Simulation summary

Crystal; Space group; System; Theory; Result
monoclinic Ba₂Bi₂O₇; C2/m; ε_biax = -1.2% in the (010) plane; r2SCAN; "longest distance from Ba to its first shell of neighbours 2.754 Å; strain normal to the (010) plane 1.520 %"
monoclinic BaTi₂AlO₆; Cm; -1% uniaxial strain parallel to [001]; r2SCAN; "longest distance from Ba to its first shell of neighbours 2.620 Å; mean transverse strain 0.296 %"
orthorhombic BaAu; Pnma; +0.75% uniaxial strain parallel to [010]; r2SCAN; "longest distance from Ba to its first shell of neighbours 3.435 Å; mean transverse strain -0.373 %"
monoclinic BaBiO₃; C2/m; ε_biax = +3% in the (001) plane; r2SCAN; "longest distance from Ba to its first shell of neighbours 2.881 Å; strain normal to the (001) plane -2.605 %"
Ba6SSe3Te2; C2/m; -1.6% biaxial strain in the (100) plane; HSE06; "longest distance from Ba to its first shell of neighbours 3.480 Å; strain normal to the (100) plane 0.538 %"
orthorhombic BaGa₂B₂O₇; Cmcm; -; HSE06; longest distance from Ba to its first shell of neighbours 2.745 Å
orthorhombic BaSr₂CaS₄; Cmmm; -; HSE06; longest distance from Ba to its first shell of neighbours 3.131 Å
orthorhombic Ba₂WO₅; Pnma; ε_biax = +1% in the (001) plane; HSE06; "longest distance from Ba to its first shell of neighbours 3.072 Å; strain normal to the (001) plane -0.744 %"
orthorhombic BaCuZn₂; Cmcm; ε_biax = +1% in the (100) plane; r2SCAN; "longest distance from Ba to its first shell of neighbours 3.193 Å; strain normal to the (100) plane -0.677 %"
orthorhombic Ba₂In₂O₅; Ima2; +1% uniaxial strain parallel to [010]; r2SCAN; "longest distance from Ba to its first shell of neighbours 2.879 Å; mean transverse strain -0.324 %"
orthorhombic BaCaZn₂Sn₂; Imm2; 1 GPa; r2SCAN; "longest distance from Ba to its first shell of neighbours 3.538 Å; change in volume -2.396 %"